Calculated properties

DFT (r2SCAN) run on La3Tl (space group Pm-3m), -2.4% biaxial strain in the (001) plane finished: calculated density = 8.104 g/cc, average nearest-neighbor distance = 3.498 Å, minimum distance from Tl to its nearest neighbors = 3.498 Å, d_max from Tl to its first coordination shell = 3.588 Å, out-of-plane strain normal to (001) = 2.579 %
DFT (r2SCAN) run on Ga4PAsSb2 (space group Pm), -2.4% uniaxial strain along [100] finished: strain energy Es = 3.468 meV atom⁻¹, axial stress under uniaxial loading (tensile positive) = -1.754 GPa
SevenNet-0 (machine-learned potential) run on Ge2ZrHfO6 (space group Pmm2) (remark: without LO-TO splitting) finished: highest-frequency Γ mode without LO–TO splitting = 736 1/cm
RPBE run on CuCrO2 (space group C2/m), at 5 GPa finished: net spin moment = 0.00 Bohr magnetons per atom